{"compound": "RuSi", "space_group": "Pm-3m", "system": "iodine trapped by the silicon vacancy", "method": "r²SCAN+rVV10 on rescaled r²SCAN geometries", "remark": "not checked against measurements; the small cell strains the interstitial, raising its energy", "base-10 logarithm of the number of vacancies per host atom needed to bind half of the iodine atoms at 100 °C": -86.5, "base-10 logarithm of the number of vacancies per host atom needed to bind half of the iodine atoms at 400 °C": -47.4, "base-10 logarithm of the number of vacancies per host atom needed to bind half of the iodine atoms at 800 °C": -29.3}